First-principles data

Ni₄LiSb₂ [R-3m] was studied in MACE-MPA-0 (machine-learned potential), where its C11 equals 142.9 GPa, its C12 equals 83.92 GPa, its C13 equals 47.38 GPa, its C33 equals 79.34 GPa and its C44 equals 15.67 GPa.

CuRuW [I4mm] was studied in MACE-MPA-0 (machine-learned potential) (remark: doubtful: the cell is unstable against strain in DFT), where its C11 equals 242.3 GPa, its C12 equals 273.4 GPa, its C13 equals 219.8 GPa, its C33 equals 433.9 GPa and its C44 equals 109.9 GPa.